We ran hybrid DFT (HSE06) on antimony substituting for lead (site 2 of 4) in ordered PbS0.125Te0.875 (space group P-1) (1 in 16) (remark: doubtful: the cells may differ in a second way, such as a distortion that only some of them made, so their differences needn't come from the stated change) and found that its computed largest energy gap near the Fermi level is 0.897 eV and its computed E_gap (HOMO-LUMO) is 0.000 eV.
When lead substituting for aluminum in ordered Sc0.2In0.4Al0.4N (space group Imm2) (1 in 10) is calculated with hybrid DFT (HSE06), the computed largest energy gap near the Fermi level is 2.144 eV and the computed E_gap (HOMO-LUMO) is 0.000 eV.